First-principles data

Q: What does DFT-r2SCAN give for orthorhombic Yb<sub>3</sub>Pd in Pnma?
A: The n(Yb 5d) per atom summed over filled states is 1.5, the occupied Yb 5d band center relative to the Fermi level is -1.79 eV, the n(Yb 4f) per atom summed over filled states is 13.8, the occupied Yb 4f band center relative to the Fermi level is -0.29 eV, the n(Pd 4d) per atom summed over filled states is 9.3 and the occupied Pd 4d band center relative to the Fermi level is -3.47 eV.

Task: estimate the DFT-r2SCAN result for orthorhombic Y<sub>5</sub>Rh<sub>2</sub>In<sub>4</sub> in Pbam.
Answer: n(In 5p) per atom summed over filled states 2.3 and occupied In 5p band center relative to the Fermi level -2.07 eV

Task: estimate the r²SCAN+rVV10 result for AlSbI6 in C2/m.
Answer: n(Al 3p) per atom summed over filled states 1.7, n(Sb 5s) per atom summed over filled states 1.9, normalized first moment of the occupied Sb 5s projected density of states about the VBM -8.04 eV, n(Sb 5p) per atom summed over filled states 2.5, n(I 5p) per atom summed over filled states 5.2 and normalized first moment of the occupied I 5p projected density of states about the VBM -1.56 eV

Q: What does DFT-r2SCAN give for trigonal Ti<sub>3</sub>VIn<sub>2</sub> in P-3m1?
A: The n(In 5p) per atom summed over filled states is 2.7 and the occupied In 5p band center relative to the Fermi level is -2.65 eV.

Q: What does r²SCAN+rVV10 give for monoclinic C<sub>16</sub>H<sub>12</sub>Cl<sub>4</sub>N<sub>2</sub>O<sub>2</sub> in C2/c?
A: The n(N 2p) per atom summed over filled states is 3.4, the normalized first moment of the occupied N 2p projected density of states about the VBM is -6.58 eV, the n(Cl 3p) per atom summed over filled states is 5.1 and the normalized first moment of the occupied Cl 3p projected density of states about the VBM is -3.79 eV.

Q: What does r²SCAN+U+rVV10 give for monoclinic Tl<sub>2</sub>HgMnCl<sub>6</sub> in C2/m?
A: The n(Tl 6s) per atom summed over filled states is 2.0, the normalized first moment of the occupied Tl 6s projected density of states about the VBM is -3.49 eV, the n(Tl 6p) per atom summed over filled states is 0.7, the n(Hg 5d) per atom summed over filled states is 10, the normalized first moment of the occupied Hg 5d projected density of states about the VBM is -6.13 eV and the n(Mn 3d) per atom summed over filled states is 5.2.

Task: estimate the DFT-r2SCAN result for tetragonal FeRh<sub>4</sub>Ga<sub>5</sub> in P4/mmm.
Answer: n(Fe 3d) per atom summed over filled states 6.8, occupied Fe 3d band center relative to the Fermi level -2.49 eV, n(Rh 4d) per atom summed over filled states 8.4, occupied Rh 4d band center relative to the Fermi level -3.15 eV, n(Ga 4s) per atom summed over filled states 1.0 and occupied Ga 4s band center relative to the Fermi level -8.10 eV

Task: estimate the r²SCAN+rVV10 result for TlSbP2S6 in P21.
Answer: n(P 3p) per atom summed over filled states 2.9, n(S 3p) per atom summed over filled states 4.5 and normalized first moment of the occupied S 3p projected density of states about the VBM -2.51 eV

Q: What does r²SCAN+U give for trigonal Rb<sub>3</sub>Mn<sub>2</sub>SnF<sub>9</sub> in P-3m1?
A: The n(Rb 4p) per atom summed over filled states is 6.0, the normalized first moment of the occupied Rb 4p projected density of states about the VBM is -10.52 eV, the n(Mn 3d) per atom summed over filled states is 5.1, the normalized first moment of the occupied Mn 3d projected density of states about the VBM is -2.32 eV, the n(Sn 5s) per atom summed over filled states is 1.8 and the normalized first moment of the occupied Sn 5s projected density of states about the VBM is -3.89 eV.

Q: What does DFT-r2SCAN give for Li10Zn4O9 in P42/nmc?
A: The n(Zn 3d) per atom summed over filled states is 9.9, the normalized first moment of the occupied Zn 3d projected density of states about the VBM is -4.45 eV, the n(O 2p) per atom summed over filled states is 5.4 and the normalized first moment of the occupied O 2p projected density of states about the VBM is -1.93 eV.

Q: What does r²SCAN+rVV10 give for orthorhombic LaSeF in Pnma?
A: The n(La 5d) per atom summed over filled states is 1.4, the normalized first moment of the occupied La 5d projected density of states about the VBM is -2.87 eV, the n(La 4f) per atom summed over filled states is 0.2, the normalized first moment of the occupied La 4f projected density of states about the VBM is -1.73 eV, the n(Se 4p) per atom summed over filled states is 4.7 and the normalized first moment of the occupied Se 4p projected density of states about the VBM is -0.85 eV.

Q: What does r²SCAN+rVV10 give for rhombohedral Rb<sub>2</sub>K<sub>2</sub>ZnSb<sub>2</sub> in R-3m?
A: The n(Sb 5s) per atom summed over filled states is 1.8, the normalized first moment of the occupied Sb 5s projected density of states about the VBM is -7.94 eV, the n(Sb 5p) per atom summed over filled states is 4.7 and the normalized first moment of the occupied Sb 5p projected density of states about the VBM is -0.74 eV.

Task: estimate the r²SCAN+rVV10 result for monoclinic La<sub>6</sub>SbTe<sub>3</sub>S<sub>2</sub> in C2/m.
Answer: n(La 5d) per atom summed over filled states 2.1, n(La 4f) per atom summed over filled states 0.2, occupied La 4f band center relative to the Fermi level -2.19 eV, n(Sb 5s) per atom summed over filled states 1.4, occupied Sb 5s band center relative to the Fermi level -9.40 eV and n(Sb 5p) per atom summed over filled states 3.6

Q: What does DFT-r2SCAN give for hexagonal Nb<sub>4</sub>AlSnC<sub>2</sub> in P-6m2?
A: The n(Nb 4d) per atom summed over filled states is 4.2, the occupied Nb 4d band center relative to the Fermi level is -3.23 eV, the n(Al 3p) per atom summed over filled states is 2.1, the occupied Al 3p band center relative to the Fermi level is -2.91 eV, the n(Sn 5s) per atom summed over filled states is 1.3 and the occupied Sn 5s band center relative to the Fermi level is -8.20 eV.

Q: What does r²SCAN+rVV10 give for triclinic C<sub>12</sub>H<sub>16</sub>Br<sub>2</sub>CuN<sub>4</sub>O<sub>2</sub> in P-1?
A: The n(N 2p) per atom summed over filled states is 3.3, the normalized first moment of the occupied N 2p projected density of states about the VBM is -4.79 eV, the n(H 1s) per atom summed over filled states is 0.7, the normalized first moment of the occupied H 1s projected density of states about the VBM is -5.71 eV, the n(Cu 3d) per atom summed over filled states is 9.4 and the normalized first moment of the occupied Cu 3d projected density of states about the VBM is -2.31 eV.

Q: What does r²SCAN+rVV10 give for monoclinic C<sub>7</sub>H<sub>7</sub>IO<sub>2</sub> in P2<sub>1</sub>?
A: The n(C 2p) per atom summed over filled states is 2.7, the normalized first moment of the occupied C 2p projected density of states about the VBM is -4.87 eV, the n(H 1s) per atom summed over filled states is 0.7, the normalized first moment of the occupied H 1s projected density of states about the VBM is -4.89 eV, the n(O 2p) per atom summed over filled states is 4.6 and the normalized first moment of the occupied O 2p projected density of states about the VBM is -3.29 eV.

Q: What does DFT-r2SCAN give for tetragonal Sr<sub>2</sub>Pd<sub>4</sub>ZnSb<sub>3</sub> in P-4m2?
A: The n(Pd 4d) per atom summed over filled states is 9.5, the occupied Pd 4d band center relative to the Fermi level is -3.32 eV, the n(Zn 3d) per atom summed over filled states is 10, the occupied Zn 3d band center relative to the Fermi level is -7.53 eV, the n(Sb 5s) per atom summed over filled states is 1.6 and the occupied Sb 5s band center relative to the Fermi level is -9.89 eV.

Task: estimate the DFT-r2SCAN result for cubic Mg<sub>8</sub>Ni<sub>4</sub>B in Fd-3m.
Answer: n(Ni 3d) per atom summed over filled states 9.1, occupied Ni 3d band center relative to the Fermi level -1.84 eV, n(B 2p) per atom summed over filled states 3.1 and occupied B 2p band center relative to the Fermi level -4.05 eV

Q: What does r²SCAN+rVV10 give for monoclinic Sr<sub>4</sub>SbAt<sub>5</sub> in C2/m?
A: The n(Sb 5s) per atom summed over filled states is 1.8, the normalized first moment of the occupied Sb 5s projected density of states about the VBM is -7.65 eV, the n(Sb 5p) per atom summed over filled states is 5.0, the normalized first moment of the occupied Sb 5p projected density of states about the VBM is -0.65 eV, the n(At 6p) per atom summed over filled states is 5.7 and the normalized first moment of the occupied At 6p projected density of states about the VBM is -2.66 eV.

Task: estimate the DFT-r2SCAN result for tetragonal Hf<sub>5</sub>Cu<sub>3</sub> in P4/mmm.
Answer: n(Hf 5d) per atom summed over filled states 3.2, occupied Hf 5d band center relative to the Fermi level -1.84 eV, n(Cu 3d) per atom summed over filled states 9.6 and occupied Cu 3d band center relative to the Fermi level -3.44 eV

Task: estimate the DFT-r2SCAN result for Ag2CuAuF6 in P-1.
Answer: n(Ag 4d) per atom summed over filled states 9.9, normalized first moment of the occupied Ag 4d projected density of states about the VBM -1.64 eV, n(Cu 3d) per atom summed over filled states 9.1, normalized first moment of the occupied Cu 3d projected density of states about the VBM -2.06 eV, n(Au 5d) per atom summed over filled states 9.2 and normalized first moment of the occupied Au 5d projected density of states about the VBM -3.30 eV

Q: What does DFT-r2SCAN give for monoclinic AgIn<sub>6</sub>Sn<sub>2</sub> in C2/m?
A: The n(Sn 5s) per atom summed over filled states is 1.5, the occupied Sn 5s band center relative to the Fermi level is -6.77 eV, the n(Sn 5p) per atom summed over filled states is 2.4 and the occupied Sn 5p band center relative to the Fermi level is -3.07 eV.

Task: estimate the DFT-r2SCAN result for orthorhombic ErSi<sub>2</sub> in Cmcm.
Answer: n(Er 5d) per atom summed over filled states 2.3, occupied Er 5d band center relative to the Fermi level -2.42 eV, n(Si 3p) per atom summed over filled states 2.8 and occupied Si 3p band center relative to the Fermi level -2.80 eV

Task: estimate the DFT-r2SCAN result for trigonal BiGeSbO<sub>6</sub> in P-31c.
Answer: n(O 2p) per atom summed over filled states 5.0 and normalized first moment of the occupied O 2p projected density of states about the VBM -3.19 eV

Q: What does DFT-r2SCAN give for monoclinic Li<sub>2</sub>TcGaH<sub>6</sub> in Cm?
A: The n(H 1s) per atom summed over filled states is 1.2 and the normalized first moment of the occupied H 1s projected density of states about the VBM is -3.82 eV.

Task: estimate the r²SCAN+rVV10 result for CH4LaNaO7P2 in P21/c.
Answer: n(C 2p) per atom summed over filled states 3.6, normalized first moment of the occupied C 2p projected density of states about the VBM -3.91 eV, n(P 3p) per atom summed over filled states 1.2, normalized first moment of the occupied P 3p projected density of states about the VBM -4.61 eV, n(O 2p) per atom summed over filled states 5.0 and normalized first moment of the occupied O 2p projected density of states about the VBM -2.47 eV

Q: What does r²SCAN+rVV10 give for orthorhombic RbKTe in Pnma?
A: The n(Te 5p) per atom summed over filled states is 5.4 and the normalized first moment of the occupied Te 5p projected density of states about the VBM is -0.41 eV.

Q: What does r²SCAN+rVV10 give for triclinic CdFeCl<sub>14</sub> in P1?
A: The n(Cd 4d) per atom summed over filled states is 10, the normalized first moment of the occupied Cd 4d projected density of states about the VBM is -6.90 eV, the n(Fe 3d) per atom summed over filled states is 6.0, the normalized first moment of the occupied Fe 3d projected density of states about the VBM is -3.76 eV, the n(Cl 3p) per atom summed over filled states is 5.1 and the normalized first moment of the occupied Cl 3p projected density of states about the VBM is -2.08 eV.

Q: What does DFT-r2SCAN give for YSc2InC in P4/mmm?
A: The n(Y 4d) per atom summed over filled states is 2.1, the n(Sc 3d) per atom summed over filled states is 1.7, the occupied Sc 3d band center relative to the Fermi level is -1.75 eV, the n(In 5s) per atom summed over filled states is 1.2, the occupied In 5s band center relative to the Fermi level is -5.56 eV and the n(In 5p) per atom summed over filled states is 2.8.

Task: estimate the DFT-r2SCAN result for monoclinic La<sub>2</sub>BiO<sub>5</sub> in C2.
Answer: n(La 5d) per atom summed over filled states 1.1, normalized first moment of the occupied La 5d projected density of states about the VBM -2.20 eV, n(La 4f) per atom summed over filled states 0.2, normalized first moment of the occupied La 4f projected density of states about the VBM -1.22 eV, n(Bi 6s) per atom summed over filled states 1.4 and normalized first moment of the occupied Bi 6s projected density of states about the VBM -8.45 eV

Q: What does r²SCAN+rVV10 give for Rb3Hg2Cl7 in I4/mmm?
A: The n(Rb 4p) per atom summed over filled states is 6.0, the normalized first moment of the occupied Rb 4p projected density of states about the VBM is -9.54 eV, the n(Hg 5d) per atom summed over filled states is 10, the normalized first moment of the occupied Hg 5d projected density of states about the VBM is -5.73 eV, the n(Cl 3p) per atom summed over filled states is 5.7 and the normalized first moment of the occupied Cl 3p projected density of states about the VBM is -1.91 eV.

Task: estimate the DFT-r2SCAN result for tetragonal WFeRhPt in I-4m2.
Answer: n(W 5d) per atom summed over filled states 4.9, occupied W 5d band center relative to the Fermi level -3.44 eV, n(Fe 3d) per atom summed over filled states 6.6, occupied Fe 3d band center relative to the Fermi level -3.17 eV, n(Rh 4d) per atom summed over filled states 8.3 and occupied Rh 4d band center relative to the Fermi level -3.37 eV